compound, system, method, remark, quadrupole coupling C_Q of ¹⁷O [MHz]
InGaZnO4 in a low-density amorphous state at 5.24 g/cm³, "O atom (bonded to 1 In and 2 Ga at 1.87 to 2.23 Å), pristine, quenched model 1", HSE06 on r²SCAN geometries, such values missed their lab check; a learned potential made the glass, 5.72